SCAN predicts that In$_{3}$Ga$_{3}$PAs$_{5}$ (P1) (remark: doubtful: it includes the strain energy of another functional's geometry) has a ΔE$_{mix}$ vs. Cm Ga$_{6}$PAs$_{5}$ and Cm In$_{6}$PAs$_{5}$ of 19.95 meV atom⁻¹.